Computed values

Crystal & Symmetry & System & Theory & Remark & Result \\
\hline
BaZn$_{2}$Sb$_{2}$ & Pnma, orthorhombic & Ba-site K (KBa), doped with 25% potassium & DFT (PBEsol) & - & calculated HOMO-LUMO energy gap ΔE$_{HL}$ 0.000 eV \\
CaBe2Ge2-type YIr$_{2}$Si$_{2}$ & - & neutral Y-on-Ir antisite defect (YIr) (5-fold site), relative to the pure elements, supercell of 30 atoms & DFT (PBEsol) & - & formation energy 3.6 eV \\
Rh$_{4}$Ni$_{5}$ & - & slab model of the (100) surface, approx. thickness: 8 Å, orientation: {110} (parent cubic basis) & DFT (PBEsol) & - & a-axis lattice constant 3.598 Å; unit cell dimension b 7.725 Å; mean nearest-neighbour distance 2.455 Å; vertical height h between the lowest and highest atoms 6.327 Å \\
Sr3ZnPtO6 & R-3c & B substituting for Zn, 1 in 4 & DFT (PBEsol) & - & ΔE$_{sub}$ 0.7 eV \\
ordered Hf$_{1.5}$Ti$_{0.5}$VSi$_{2}$Ge & Pmm2, orthorhombic & - & r2SCAN meta-GGA & - & density of states N(E) averaged over approximately E$_{F}$ ± 0.4 eV 0.633 states/eV per atom; maximum zone-centre phonon frequency ω$_{max}$ of the modelled cell 370.1 cm⁻¹ \\
La$_{3}$Ga$_{3}$Al$_{8}$ & Immm, orthorhombic & - & r2SCAN meta-GGA & - & a-axis lattice constant 4.468 Å; unit cell dimension b 10.20 Å; unit-cell parameter c 12.92 Å \\
ordered Hf$_{0.5}$Ti$_{0.5}$NiSi(11$\bar{2}$0) slab & R3m, rhombohedral & thickness t = 4.0 Å & HSE06 hybrid DFT & - & calculated direct band gap 0.689 eV \\
Ca$_{2}$PdCuAl$_{4}$(010) slab & Amm2, orthorhombic & thickness t = 8.3 Å & DFT (PBEsol) & - & surface energy σ 1.3 J/m2 \\
VIrCuGa(110) slab & F$\bar{4}$3m, cubic & thickness t = 18.9 Å & optB88-vdW & - & density of states N(E) averaged over approximately E$_{F}$ ± 0.2 eV 0.476 states/eV per atom \\
IrCo$_{8}$(001) slab & I4/mmm, tetragonal & thickness t = 3.5 Å & r2SCAN meta-GGA & - & max. atomic spin moment m$_{s}$ 2.044 Bohr magnetons \\
ordered ZnTe$_{0.6}$Se$_{0.4}$ & C2, monoclinic & - & optB88-vdW & doubtful: it includes the strain energy of another functional's geometry & ΔH$_{f}$ -0.5 eV atom⁻¹ \\
K$_{3}$CrO$_{8}$ & I$\bar{4}$2m, tetragonal & neutral interstitial O (O$_{\mathrm{i}}$), relative to the pure elements, supercell of 24 atoms & OFR2 & doubtful: it includes the strain energy of another functional's geometry & formation energy 1.0 eV \\